DFT results

Crystal, Space group, Case, Method, Remark, ³¹P principal hyperfine coupling constant (smallest in magnitude) [MHz], Intermediate-magnitude principal value of the ³¹P hyperfine tensor [MHz], ³¹P A-tensor principal component of greatest magnitude [MHz]
zinc-blende InP, F-43m, "vacancy–H complex (v_{P}–H_{i}), charge +1, spin 1/2, about Cs symmetry, nucleus: P with 4 In at 2.56 Å, 6.54 Å from the atom with the most spin", HSE06, this charge is never the stable one; the isotropic part lacks core polarization, 24.4, 24.7, 36.9
3C-GaP, -, "P-on-Ga antisite (P_{Ga}), charge +1, spin 1/2, about C3v symmetry, nucleus: P with 4 P at 2.25 to 2.57 Å, part of the defect, 2.57 Å from the atom with the most spin", HSE06, the isotropic part lacks core polarization, 2238, 2238, 2325